V_O + 2H defect close to the Al2O3/GaN(0001) interface, interface 1 between GaN (Ga face, (0001)) and amorphous Al2O3, 2.7 Å into the Al2O3 / TASK (remark: one site in one model; the same calculation in HSE06 missed its lab check) / thermodynamic charge transition level ε(+2/0) referenced to the GaN valence band maximum: 1.67 eV
wurtzite AlN [P63mc], Ca on Al's site next to interstitial H, charge -1, spin 1/2, about Cs symmetry, nucleus: Al with 4 N at 1.85 to 1.94 Å and 1 H at 2.00 Å, 2.0 Å from the atom with the most spin, mean of 2 alike / PBEsol on HSE06 geometries (remark: this charge is never the stable one) / ²⁷Al CQ: 2.22 MHz / Voronoi atomic spin population ρ: 0.005 electrons
molybdenum mononitride (MoN) [Pnma, no. 62], vacancy-mediated migration of Li, replacing molybdenum, paired with a molybdenum vacancy, with b < c < a / PBEsol on r2SCAN geometries (remark: not checked against measurements; the perfect host can distort, which makes this less sure; a structure wasn't relaxed in its final electronic state; activation energies built on it missed their lab check) / migration energy along [010]: 2.74 eV / upper bound on Em for in-plane migration in (100): 2.88 eV / upper bound on the 3D migration barrier: 3.61 eV / energy of the highest solute–vacancy exchange transition state above the lowest-energy solute–vacancy pair: 0.93 eV
HF2⁻-induced splitting of Al(OH)F(H2O)-NHAl(OH)2(H2O) (AlN model cluster) at its Al–N bond under aqueous conditions, 3 additional explicit water molecules, 1 M etchant, pathway in which the metal first binds the incoming group / PBE0-D3(BJ)/SMD//B3LYP-D4 (remark: this method missed its lab check; the change with temperature is unreliable; rough, as its top isn't a saddle; the metal has fewer neighbors than in many solids, so may react far more easily than its film; the metal may hold too few waters; ωB97M-V's barriers on metals are below measured ones; forms with a further bridge, which can be much lower, were left out) / log10 of the Eyring rate constant per bond (s⁻¹) at 80 °C and 1 M etchant: 7.4
organosilicate glass (SiCOH) with CH3/Si = 1 (Si22C22O33H66 model), reaction Si-CH3 + HBr → Si-Br + CH4 of one molecule with one Si-CH3 bond, one bond chosen as typical, d = 1.84 Å, attacked Si: O 1.63/1.63/1.63 Å, C 1.84 Å, leaving C: 3 H + 1 Si, at 111/111/111° to the bond / r2SCAN on r2SCAN+rVV10 geometries (remark: barely checked against measurements; the glass is a bond-switching model; probably about 0.2 eV too low, to judge by coupled cluster on molecules) / transition state energy ETS (referenced to the free gas and pristine glass): 1.86 eV / reaction barrier measured from the molecule's most stable state beside the bond: 1.72 eV
the gas-phase dissociative ionization e⁻ + Co(CO)2(NO)(PMe3) → Co(CO)2(PMe3)⁺ + NO + 2 e⁻ / r2SCAN-D4//ωB97X-D3(BJ) (remark: not checked against measurements) / 0 K thermochemical limit for the reaction: 9.33 eV
the reaction (MeCp)* → cyclo[C(CH2)CHCHCHCH]* + H* on Ir(100) / r2SCAN+rVV10//rev-vdW-DF2 (remark: the same calculation in rev-vdW-DF2 missed its lab check) / Ea from the adsorbed reactant: 0.52 eV
amorphous In-Zn oxide (In:Zn = 1:1), O atom (bonded to 4 In; 3.28 Å from the defect) at interstitial H (charge -1; as H on metal; nearest metals In at 1.8 Å, Zn at 2.6 Å, In at 3.1 Å, Zn at 3.1 Å and Zn at 3.1 Å) / LAK on r2SCAN geometries (remark: such values missed their lab check; a learned potential made the glass; usually not the lowest form at this charge) / C_Q (e²qQ/h) of ¹⁷O: 2.62 MHz
O vacancy filled by one H in amorphous In-Si-Zn oxide, In:Si:Zn atomic ratio 3:1:2, mean across sites / r2SCAN (remark: a learned potential made the glass; not checked against measurements) / reaction energy per H atom for vacancy filling by H2 gas (negative if favourable), vacancy charge 0 empty and +1 filled, EF at the conduction band minimum: -0.49 eV / reaction energy per H atom for vacancy filling by H2 gas (negative if favourable), vacancy charge +2 empty and +1 filled, EF at the conduction band minimum: -0.35 eV
amorphous In-Ga oxide (In:Ga = 1:2), O atom (bonded to 1 In and 2 Ga; 2.75 Å from the defect) at interstitial H (charge +1; as a hydroxyl; nearest metals Ga at 2.4 Å, In at 2.6 Å, In at 2.7 Å, In at 3.0 Å and Ga at 3.1 Å) / r2SCAN (remark: such values missed their lab check; a learned potential made the glass) / C_Q (e²qQ/h) of ¹⁷O: 6.30 MHz / EFG asymmetry parameter η: 0.11
CH3CH(CH3)OH* dissociation to CH3CH(CH3)O* + H* on PF3/Rh(111) with 3.0 PF3 species/nm², A = 1.01 nm² / rev-vdW-DF2 (remark: this method missed its lab check on clean surfaces' barriers; any barrier to entering the layer is left out) / saddle-point energy with respect to the gaseous reactant: -0.12 eV
α-quartz silicon(IV) oxide [P3221, no. 154], F-Hf pair (F(O)–Hf(Si)), total spin moment of 0 μB in the +1 charge state and 1 μB in the 0 charge state, with a metastable structure in the +1 charge state / HISS + one-dimensional multiphonon theory with HSE06 coupling (remark: it has rearranged away from the named sites; one charge is never the lowest (negative U); the carrier changes its orbital on the way; one vibration describes it poorly; such values missed their lab check badly, and real capture can be far faster) / σp (direct multiphonon, 300 K, q = 0): 1.5e-22 cm²
CuAu-I ordered InGaAs2 [P-4m2, no. 115], Si-H pair (Si(In)–H(i)), In and Ga in alternate (001) planes (the real alloy is mostly random), charge 0, Cs symmetry, local vibrational mode: the 4th highest of 5 / r2SCAN / Δω_harm (²⁸Si→³⁰Si at defect Si): -10.4 1/cm
polar orthorhombic (Pca21) Hf0.75Zr0.25O2 with Ca on 3.12% of the cation sites and compensating vacancies on 1.56% of the O sites, stress-free, one quasi-random Hf23Zr8CaO63 cell / HSE06 (remark: not checked against measurements) / unit-cell parameter a: 5.254 angstrom / unit-cell dimension along the b axis: 5.044 angstrom / lattice parameter c: 5.086 angstrom
P substituting for Ni at the coincidence interface of Si-terminated NiSi2(111) with Si-terminated 3C-SiC(111), substituting for Ni 0.8 Å from the interface plane, one solute atom per 1.13 nm², matched at 9:13 surface cells, rotated by 13.9°, SiC strained by 2.9% and 2.9% / r2SCAN (remark: not checked against measurements; an idealized interface, with no sites tried inside the SiC) / bulk-to-segregation-site energy difference for the solute, substitutional in bulk NiSi2 as reference (negative = exothermic segregation): -1.15 eV
wurtzite GaN [P63mc], interstitial Pt, charge +1, spin 1/2, about C1 symmetry, nucleus: N with 3 Ga at 1.90 to 2.05 Å and 1 Pt at 1.97 Å, 1.97 Å from the atom with the most spin / HSE06 / p contribution to the site's PAW-sphere spin magnetisation: 0.162 electrons
hexagonal La2O3 [P-3m1], Y on La's site, charge +1, spin 1/2, about C1 symmetry, nucleus: O with 1 Y at 2.26 Å and 3 La at 2.38 to 2.49 Å, 3.01 Å from the atom with the most spin / DD-PBE0 on HSE06 geometries / isotropic hyperfine parameter a for ¹⁷O: -3.81 MHz / uniaxial hyperfine constant b of the oxygen-17 nucleus (A∥ = a + 2b): -6.04 MHz / nuclear quadrupole coupling constant of ¹⁷O: -1.05 MHz / Voronoi atomic spin population ρ: 0.033 electrons
O interstitial in amorphous In-Ga-Zn-O (In:Ga:Zn = 3:1:2), site hosting a peroxo group at defect charge 0, one O neighboring Zn at 1.93 Å and In at 2.44 Å, its partner three In at 2.27, 2.31 and 2.32 Å, Fermi level at the bottom of the conduction band, with respect to 1/2 O2 / HSE06 (relaxed in HSE06) (remark: a learned potential made the glass; not checked against measurements, and a related check on crystals missed; one site in one model; includes a lasting rearrangement of the glass) / formation energy at charge -2: -1.05 eV
diamond-cubic germanium, vacancy-H pair (V(Ge)–H(i)), at the measured lattice, charge -2, spin 1/2, about Cs symmetry, nucleus: Ge with 4 Ge at 2.46 to 2.52 Å, 4.47 Å from the atom with the most spin, mean of 2 alike / DD-PBE0 on HSE06 geometries (remark: probably depends on the cell's size; sensitive to the k-mesh; the isotropic part lacks core polarization) / isotropic ⁷³Ge hyperfine constant: -5.10 MHz / ⁷³Ge dipolar hyperfine constant T (A∥ = a_iso + 2T): -0.80 MHz
V_O near the a-SiO2/a-InGaZnO4 interface, model 2, distance from interface 1 into the amorphous SiO2: 1.7 Å / TASK (remark: one site in one model; a metastable level in HSE06; a nearby site is lower; a lower state of another sort isn't counted; includes a wider rearrangement of the stack; the same calculation in HSE06 missed its lab check) / (+2/+1) charge transition level above the VBM of amorphous InGaZnO4: 2.13 eV
hexagonal boron nitride, N-vacancy pair (N(B)–V(B)), at the measured lattice, charge -2, spin 1/2, about C1 symmetry, nucleus: B with 3 N at 1.42 to 1.52 Å, 2.55 Å from the atom with the most spin / r2SCAN on HSE06 geometries (remark: in a test radical the isotropic part was over 25% off the all-electron value) / a_iso(¹¹B): 2.84 MHz / ¹¹B anisotropic hyperfine constant b (A∥ = a + 2b): -1.13 MHz
amorphous oxide of Ga and Zn in the atomic ratio 5:1, O atom (neighbours Ga at 1.82 Å (which has 4 O), Ga at 1.86 Å (3 O), Zn at 1.95 Å (3 O); 2.93 Å from the defect) at an O vacancy (charge 0; the missing O was bonded to 3 Ga; nearest metals Ga at 1.4 Å, Ga at 1.6 Å, Ga at 2.6 Å, Ga at 3.3 Å and Ga at 3.3 Å) / LAK ΔSCF on r2SCAN geometries (remark: not checked against measurements; a learned potential made the glass; includes a lasting rearrangement of the glass) / O 1s BE shift vs. mean O BE of the defect-free film: -0.20 eV
H-Si(110) surface with each top Si atom singly terminated, etch step (*Si)(*SiH)2Si• + BCl3(g) → (*Si)(*SiH)2SiCl + BCl2(g) (the dangling bond taking Cl from BCl3), in-plane cell area of 1.25 nm² / transition-state theory on r2SCAN+rVV10 (remark: this method missed its lab check on barriers; semilocal DFT tends to lower or remove radicals' barriers; the products lie above the transition state) / log10 of the rate of passage through the TS in s⁻¹ per free site from the gas-phase reactant at 1 Torr and 25 °C: -9.4 / log10 of the rate of passage through the TS in s⁻¹ per free site from the gas-phase reactant at 1 Torr and 250 °C: -4.4 / log10 of the rate of passage through the TS in s⁻¹ per free site from the gas-phase reactant at 1 Torr and 600 °C: -1.5 / decadic logarithm of the barrier-crossing rate constant in s⁻¹ from the adsorbed state at 25 °C: -2.9 / decadic logarithm of the barrier-crossing rate constant in s⁻¹ from the adsorbed state at 250 °C: 3.8 / decadic logarithm of the barrier-crossing rate constant in s⁻¹ from the adsorbed state at 600 °C: 7.3
amorphous oxide of In and Zn in the atomic ratio 2:1, O atom (bonded to 3 In and 1 Zn; 3.81 Å from the defect) at an O vacancy holding one H (charge -1; as H on metal; the missing O was bonded to 3 In; nearest metals In at 1.9 Å, In at 2.0 Å, In at 2.7 Å, Zn at 3.0 Å and Zn at 3.1 Å) / HSE06 on r2SCAN geometries (remark: such values missed their lab check; a learned potential made the glass; it may ionize in a larger cell; metals trap two of the electrons, and in HSE06 such forms are almost never as stable as charge +1) / C_Q (e²qQ/h) of ¹⁷O: 3.72 MHz
inverse spinel dizinc stannate [P4122, no. 91], La at the Sn position (La(Sn)) / r2SCAN with HSE06 band edges + a polaron self-interaction correction (remark: less sure for a partly filled d or f shell; the host's gap may be too narrow; this method missed its lab check) / acceptor ionization energy (0/-): 0.98 eV / (0/-) defect level below the bottom of the conduction band: 2.29 eV
bare monoclinic HfO2(001), surface Hf atom (bonded to 4 O, and to 2 F of the adsorbate; 0.8 Å below the adsorbate-free surface's top heavy atom) beside intact adsorbed SiF4, coverage 0.95 per nm² / HSE06 ΔSCF on r2SCAN+rVV10 geometries (remark: its lab check passed, but had no case like this; the surface is metastable, as it has a lower form; its calibration, in a metal, may not carry over; at best metastable, as a reacted form is lower; a bond of the surface opens; less sure for a transition metal in a compound) / BE(Hf 4f7/2) relative to E_vac of the surface prior to adsorption (single-line experimental calibration): 22.55 eV
amorphous GeSe, one He atom, at one cell's bottleneck, in a ring of 11 Ge and 8 Se atoms, centred 2.29 Å from the nearest atom of the undisturbed glass, closest contact He to Ge 2.53 Å / rev-vdW-DF2 on r2SCAN+rVV10 geometries (remark: not checked against measurements; a learned potential made the glass) / percolation barrier for permeation through the glass, measured from the free gas: 0.76 eV / ETS − E_min for diffusion (TS: highest point of the easiest path through the glass, min: lowest-energy site): 0.67 eV
fourth transition state in the aqueous cleavage of the Si-O bond of Si(OH)2-O in the ring Si(OH)2O(SiH2O)3 (a cluster model of SiO2) by HF, 3 further explicit waters, etchant at 1 mol/L, associative path; at this point: Si-O breaks / B3LYP-D4/C-PCM / silicon–oxygen separation along the bond to the leaving group: 2.160 angstrom / magnitude of the imaginary frequency ν‡: 90 1/cm
GaAs [F-43m], O on As's site at the As core of the perfect 60° dislocation, Burgers vector 1/2⟨110⟩, line along ⟨110⟩, glide plane (111), core structure: glide set, with a 5/7 ring and a single period, one defect per 16.0 Å of line / r2SCAN (remark: this method missed its lab check in Si; the core shifts or is rebuilt, so it depends on the defects' spacing; includes the potential of a charged line, which depends on the cell) / binding energy to the dislocation in charge state +1 (positive = attractive): 1.83 eV / binding energy to the dislocation in charge state -1 (positive = attractive): 2.09 eV
Al3Ir [P63/mmc], Al on Ir's site paired with one Ir vacancy / r2SCAN (remark: not checked against measurements; its lowest form is Al vacancy plus 2 × Al on Ir's site; a lower path may exist; may depend on the cell's size; may not be converged with the cell's size; the crystal distorts easily, so it may depend on the cell) / activation volume of migration in the basal plane: -5.7 Å3 / magnitude of the imaginary frequency at the saddle point for basal-plane migration: 1.6 THz
substitutionally In-doped w-CdS (P6₃mc), In_Cd at 1.39% site fraction of the Cd sublattice, 2.8×10²⁰ cm⁻³, periodically arranged neutral impurities, cell dimensions from r2SCAN+rVV10 for the undoped crystal, no spin-orbit interaction / TASK on r2SCAN geometries (remark: not checked against measurements) / height of the Fermi level above the conduction band bottom for rigid-band doping of the pure crystal to the same free-electron density: 0.571 eV / g(EF) of the undoped host in the rigid-band model at equal electron concentration: 8.9e+20 per eV per cm³
3C-gallium monophosphide, vacancy-H pair (V(P)–H(i)), charge 0, C2v symmetry, local vibrational mode: the highest of 3 / r2SCAN (remark: the cell may be too small; may depend on the cell's size and k-points) / KE(defect H)/KE(mode): 0.97 / vibration angle of the defect's H atom from a ⟨110⟩ direction: 1 °